According to r2SCAN meta-GGA, RbSiH2 (C2) has an average Si-site bond length (2 nearest neighbors) of 1.540 Å.